When NaKPo₂ (P6₃/mmc, hexagonal) is calculated with r2SCAN+rVV10, the total magnetic moment per atom is 0.00 μB per atom.